Calculated properties

## orthorhombic Co$_2$PtAl$_3$ in Cmmm
PBEsol results
lowest optical phonon at the zone centre (negative if imaginary): 138.3 cm⁻¹